First-principles data

Formula & System & Functional & Remark & Length of the new Hf-O bond in the product [Å] \\
\hline
amorphous SiO2 surface bearing 4.1 OH groups per nm² & reaction O-H* + HfCp(NMe2)3 → O-Hf(NMe2)3* + CpH (HfCp(NMe2)3 = (cyclopentadienyl)tris(dimethylamido)hafnium), surface cell area 1.45 nm² & r2SCAN+rVV10 & includes a surface proton's move; one patch of a glass that a learned potential made; the slab has a lower form & 2.39 \\
amorphous HfO2 with 6.7 OH per nm² & reaction O-H* + Hf(MeCp)2Me(OMe) → O-Hf(MeCp)2Me* + MeOH (Hf(MeCp)2Me(OMe) = methoxo(methyl)bis(methylcyclopentadienyl)hafnium), 1.19 nm² cell & r2SCAN+rVV10 & one patch of a glass that a learned potential made & 2.02 \\